Calculated properties

Crystal	System	Method	Remark	Adsorption energy prior to reaction, negative for binding [eV]	Overall reaction energy at the best site found, separated reactants to separated products [eV]
β-Si3N4(0001) with 6.0 NH2 and 6.0 NH per nm²	reaction N-H* + B2H6 → N-B2H5* + H2 (first ligand exchange), 1.50 nm² cell	RPBE//r2SCAN+rVV10	not checked against measurements	0.11	-0.62